Calculated properties

Compound	Case	Method	Remark	ΔH_diss at 298 K [kJ mol⁻¹]
gas-phase reaction [IrCl(PF3)2]2 → 2 IrCl(PF3)2	-	r2SCAN-D4//PBE0-D3(BJ)	not checked against measurements	205.8
gas-phase reaction [IrCl(cod)]2 → 2 IrCl(cod)	cod: 1,5-cyclooctadiene	r2SCAN-D4//PBE0-D3(BJ)	not checked against measurements	253.3